Simulation summary

Crystal	Space group	Functional	Result
TaTi3Ge2	I4mm	r²SCAN	lowest optical phonon at the zone centre (negative if imaginary) 107.3 cm⁻¹
GeAs4STe6	P-3m1, trigonal	rVV10	calculated band gap 0.3 eV
ordered Ga0.2Al0.8N	I4/m, tetragonal	r²SCAN	lowest optical phonon at the zone centre (negative if imaginary) 248.4 cm⁻¹
SrCd2PbTeSe3	Pm	PET-OMAD-S (machine-learned potential)	volume 31 Å³ per atom